DFT results

α-Ga2O3 (R-3c) by HSE06 -> calculated band-gap energy 4.6 eV [expt.: band gap = 5.1 eV (α, corundum)]
PdSc2Ge (P2_1/m) by r2SCAN -> elastic stiffness C44 69.3 GPa, elastic stiffness C55 41.9 GPa, elastic stiffness C66 76.6 GPa, elastic stiffness C15 16.0 GPa, elastic stiffness C25 2.5 GPa, elastic stiffness C35 -6.3 GPa
AgMg4Ba5 (P4/mmm) by r2SCAN -> elastic stiffness C11 27.6 GPa, elastic stiffness C12 12.3 GPa, elastic stiffness C13 14.0 GPa, elastic stiffness C33 26.1 GPa, elastic stiffness C44 14.2 GPa, elastic stiffness C66 16.4 GPa
CdYKCl6 (P-31c) by r2SCAN+rVV10 -> valence-band hole effective mass within the ab plane 8.6 mₑ, hole effective mass along [001] 21 mₑ
PbTl3Cs3I8 (R-3m) by r2SCAN+rVV10 -> volume 51 Å3/atom
In2Zn3La3 (Cmcm) by r2SCAN -> ρλ figure of merit along the worst transport axis 34.1 ×10⁻¹⁶ Ω m²
ordered MoTe0.5S1.5 (P3m1) by r2SCAN+rVV10 -> Mo 4d electron count per atom (filled states) 5.2, mean energy of the filled molybdenum 4d states measured from the valence band edge -3.53 eV, Te 5s electron count per atom (filled states) 1.8, mean energy of the filled tellurium 5s states measured from the valence band edge -11.74 eV, Te 5p electron count per atom (filled states) 4.0, mean energy of the filled tellurium 5p states measured from the valence band edge -3.73 eV
β-Mg2P2O7 by r2SCAN -> average net Bader charge per Mg atom 1.79 e, average net Bader charge per P atom 3.92 e, average net Bader charge per O atom -1.63 e